Computed values

We ran r2SCAN+rVV10 on orthorhombic K2NiSe2 (space group Immm) and found that its me*[100] is 0.44 m₀, its electron effective mass along b is 0.64 m₀ and its me* along c is 24 m₀. We ran r2SCAN+U on tetragonal Mg30CoVO32 (space group P4/mmm) and found that its me* along c is 4.1 m₀. When monoclinic Cs3Ta2AsS11 (space group P21/c) is calculated with r2SCAN+rVV10, the effective mass of conduction electrons along a direction inclined 4° to the reciprocal lattice vector a* is 2.4 m₀, the me* at 4° from c is 6.5 m₀ and the electron effective mass along b is 10 m₀. We ran r2SCAN on Nd3CoAlS7 (space group P63) and found that its me* along c is 3.6 m₀. When monoclinic Cs2Cd2SnTe4 (space group C2/m) is calculated with r2SCAN+rVV10, the me* (4° from [100]) is 0.21 m₀, the electron effective mass along b is 0.41 m₀ and the electron effective mass at 4° from the normal to the ab plane is 8.5 m₀. We ran r2SCAN+U on Na2CoCl2F2 (space group C2/m) and found that its electron effective mass along b is 8.6 m₀. When monoclinic CsRb3K2F6 (space group C2/m) is calculated with r2SCAN, the electron effective mass at 18° from the normal to the ab plane is 0.49 m₀ and the effective mass of electrons in the plane perpendicular to that direction is 0.50 m₀. We ran r2SCAN+rVV10 on triclinic C10H17N3O6 (space group P-1) and found that its me* at 4° from c is 5.1 m₀, its me* (20° from [100]) is 16 m₀ and its me* at 15° from the (010) plane normal is 31 m₀. When tetragonal Zr2Pd2AlBi (space group I-42d) is calculated with r2SCAN, the in-plane electron effective mass m*ab is 0.52 m₀ and the me* along c is 1.1 m₀. We ran r2SCAN+rVV10 on trigonal MgCd5P2Cl6 (space group P-3m1) and found that its in-plane electron effective mass m*ab is 0.30 m₀ and its me* along c is 0.29 m₀. When monoclinic Bi3InS6 (space group P21/m) is calculated with r2SCAN+rVV10, the electron effective mass along b is 0.34 m₀, the electron effective mass at 8° from the normal to the ab plane is 0.59 m₀ and the me* (8° from [100]) is 0.76 m₀. When CsBe2PH2 (space group Cmcm) is calculated with r2SCAN, the me*[100] is 0.43 m₀, the me* along c is 0.51 m₀ and the electron effective mass along b is 0.71 m₀.